First-principles data

The (11-20) surface of GaMg$_{3}$ in P-6m2 (slab thickness = 7.9 Å) was studied in DFT (LDA), where its work function equals 3.72 eV. Mo$_{2}$Ba$_{3}$O$_{9}$ in R-3c was studied in DFT-PBEsol, where its hole mass (harmonic mean over directions) equals 5.673 m_e. A (100) film of MoZrHf (thickness ≈ 8 Å) was studied in DFT (LDA), where its work function equals 3.06 eV. Within DFT-PBEsol, Ti$_{3}$ZrHfN$_{5}$ in R3m is found to have a density of states within about 0.4 eV of the Fermi level of 0.377 states/eV per atom. Within DFT-r2SCAN, a neutral nitrogen vacancy (site 2 of 6) in AlScYN$_{3}$ in P3m1 (48-site supercell) is found to have a mean outward shift of the defect site's first shell of neighbours of 0.101 Å and a largest shift of a host atom of 0.103 Å. A neutral platinum-on-silicon antisite in PtYSi in Pnma (24-site supercell) was studied in DFT-PBEsol, where its density of states within about 0.4 eV of the Fermi level equals 0.480 states/eV per atom. The (101) surface of Zr4CoPd in P4/mcc (6.2 Å film) was studied in DFT-PBEsol, where its surface energy equals 1.92 J/m². The (010) surface of Cu$_{3}$NiPt in Imm2 (slab thickness = 5.3 Å) was studied in r2SCAN+rVV10, where its density of states within about 0.2 eV of the Fermi level equals 0.684 states/eV per atom, its spin polarisation near the Fermi level equals -26.85 % and its largest spin moment on one atom equals 0.831 μB. Germanium replacing phosphorus (site 2 of 3) in Ga$_{4}$BP$_{5}$ in I-4m2 (1 of 25 replaced) was studied in PET-MAD-S 1.6 (machine-learned potential), where its substitution energy equals 1.38 eV. Within LAK, Cs2Te3 in Immm is found to have a theoretical smallest direct gap of 1.015 eV. Within DFT (LDA), a sheet of ordered SnS$_{1.5}$Se$_{0.5}$ in Cm (2L) (remark: doubtful) is found to have an electron affinity of 5.73 eV. Within BEEF-vdW, chlorine replacing oxygen in ZnIrBa$_{2}$O$_{6}$ in Fm-3m (1 of 18 replaced) (remark: not the ground state; doubtful: it includes the strain energy of another functional's geometry) is found to have a substitution energy of 1.53 eV. Within optPBE-vdW, the (100) surface of Ni$_{4}$YSb$_{2}$ in P4$_{2}$/mnm (slab thickness = 7.4 Å) is found to have a density of states within about 0.2 eV of the Fermi level of 1.258 states/eV per atom. Beryllium replacing silicon in Fe$_{2}$Si in P-3m1 (1 of 12 replaced) was studied in PBEsol+DMFT, where its largest lasting moment of a d shell in the paramagnet equals 2.273 μB and its largest instantaneous moment of a d shell equals 2.557 μB. AgAuZr$_{4}$ in P4/mmm was studied in r2SCAN+rVV10+SOC, where its density of states within about 0.2 eV of the Fermi level equals 0.473 states/eV per atom. Within r2SCANh, Ag3SbS2Se2 in C2 is found to have a theoretical gap between filled and empty levels of 0.821 eV.